DD-RSH-CAM gives Rh on Al's site in luzonite Ga3AlAs4 in P-43m (an ordered alloy) (remark: a charge may not be stable) a highest stable charge of 2 e and a lowest stable charge of -2 e.

HSE06 on r2SCAN geometries gives an O atom (bonded to 3 Ga; 2.65 Å from the defect) at an O vacancy holding one H (charge -1; as H on metal; the missing O was bonded to 3 Ga; nearest metals Ga at 1.9 Å, Ga at 1.9 Å, Ga at 2.0 Å, Ga at 2.6 Å and Ga at 3.2 Å) in a-Ga2O3 (remark: such values missed their lab check; a learned potential made the glass; metals trap two of the electrons) a quadrupole coupling C_Q of ¹⁷O of 3.93 MHz.